Calculated properties

Within HSE06, a neutral Zn vacancy (V_Zn) (site 1 of 2) in Zn3GeSb4 (I-42m, #121) (pure-element reservoirs, 32-atom supercell) (remark: doubtful: it includes the strain energy of another functional's geometry) is found to have a formation energy of 1.42 eV. A neutral Nb vacancy (V_Nb) in Ba2NbN3 (C2/c, #15) (pure-element reservoirs, 24-atom supercell) was studied in r2SCAN, where its formation energy equals 11.86 eV. Within HSE06, neutral antisite Sc on the Y sublattice (Sc_Y) (site 2 of 4) in Y5Sc3 (P4mm, #99) (32-atom supercell, Y-rich conditions) (remark: doubtful: it includes the strain energy of another functional's geometry) is found to have a formation energy of -0.22 eV. A neutral Se vacancy (site 1 of 5) in SnGe7Se7Te (Pmm2) (32-atom cell, from the pure elements) was studied in optPBE-vdW (remark: doubtful: it includes the strain energy of another functional's geometry), where its formation energy equals 2.55 eV. Within PBEsol, a neutral Se vacancy (V_Se) (next to 1 Hg and 3 Zn) in Hg2Zn5Se2Te5 (P1, #1) (pure-element reservoirs, 28-atom supercell) (remark: doubtful: a label or description may not fit the structure that was computed) is found to have a formation energy of 1.96 eV. A neutral W vacancy (V_W) in manganese tungstate (MnWO4) (P-1, #2) (pure-element reservoirs, 36-atom supercell) was studied in HSE06 (remark: doubtful: it includes the strain energy of another functional's geometry), where its formation energy equals 8.60 eV. A neutral Bi vacancy in Sc6PtBi2 (P31m) (27-atom cell, from the pure elements) was studied in PBEsol, where its formation energy equals 3.34 eV. Within PBEsol, a neutral Ge vacancy (site 1 of 3) in PbGe4O9 (C2) (28-atom cell, from the pure elements) is found to have a formation energy of 11.08 eV. Within MACE-MPA-0 (machine-learned potential), a neutral Rb-on-Cs antisite in CsRbMg2Bi2 (P4mm) (48-atom cell, from the pure elements) is found to have a formation energy of 0.03 eV. Neutral antisite S on the Se sublattice (S_Se) (site 2 of 3) in ordered Hf0.75Zr0.25S1.25Se0.75 (P3m1, #156) (pure-element reservoirs, 36-atom supercell) was studied in rVV10, where its formation energy equals -0.62 eV. A neutral Nb-on-Hf antisite (site 1 of 3) in Hf3Ta3NbC7 (P1) (28-atom cell, from the pure elements) was studied in rMS-RPBEl (remark: doubtful: it includes the strain energy of another functional's geometry), where its formation energy equals 1.00 eV. Within PBEsol, a neutral Ba vacancy (V_Ba) (next to 11 Ba and 1 La) in Ba8La (I4/mmm, #139) (27-atom supercell, La-rich conditions) is found to have a formation energy of 1.34 eV. Within r²SCAN+rVV10, a neutral Co vacancy (V_Co) in TaCo2Cu (P4/mmm, #123) (pure-element reservoirs, 32-atom supercell) (remark: doubtful: it includes the strain energy of another functional's geometry) is found to have a formation energy of 2.00 eV. Neutral interstitial Cu (Cu_i) in NaSnGaF6 (P312, #149) (pure-element reservoirs, 27-atom supercell) was studied in r2SCAN, where its formation energy equals 2.90 eV. Within HSE06, a neutral Ag vacancy (V_Ag) in Na2AgSbBr6 (R3, #146) (pure-element reservoirs, 40-atom supercell) (remark: doubtful: it includes the strain energy of another functional's geometry) is found to have a formation energy of 1.38 eV. Within BEEF-vdW, neutral interstitial O (O_i) in WCu4 (Pm, #6) (30-atom supercell, Cu-rich conditions) (remark: doubtful: it includes the strain energy of another functional's geometry) is found to have a formation energy of -1.71 eV. Within r2SCAN, a neutral Y vacancy (3-fold site) in Y3Si (Pnma) (32-atom cell, Y-rich) is found to have a formation energy of 2.18 eV. A neutral Sn vacancy (V_Sn) in PtPdSn4 (P4/mmm, #123) (pure-element reservoirs, 24-atom supercell) was studied in PBEsol, where its formation energy equals 1.12 eV. Within PBEsol, neutral antisite Ag on the Au sublattice (Ag_Au) in NiAuAgIn2 (P3m1, #156) (pure-element reservoirs, 30-atom supercell) is found to have a formation energy of 0.28 eV. Within SevenNet-0 (machine-learned potential), a neutral Ge vacancy (V_Ge) in Ru4Zn2GaGe (P4/mmm, #123) (pure-element reservoirs, 32-atom supercell) is found to have a formation energy of 3.75 eV. A neutral In vacancy (V_In) (site 6 of 6) in In6Al2N5P3 (Cm, #8) (pure-element reservoirs, 32-atom supercell) was studied in MACE-MPA-0 (machine-learned potential), where its formation energy equals 3.01 eV. Within PBEsol, a neutral Sc vacancy (V_Sc) (next to 6 Ag, 2 Cu and 6 Sc) in Sc6Ag5Cu (Immm, #71) (pure-element reservoirs, 24-atom supercell) is found to have a formation energy of 1.50 eV. A neutral Si-on-Cu antisite in BaCuSi (P213) (24-atom cell, from the pure elements) was studied in HSE06 (remark: doubtful: it includes the strain energy of another functional's geometry), where its formation energy equals -0.23 eV. Within r2SCAN, neutral antisite Nb on the Sn sublattice (Nb_Sn) (10-fold site) in NbSn5 (Pmma, #51) (24-atom supercell, Sn-rich conditions) is found to have a formation energy of -0.37 eV.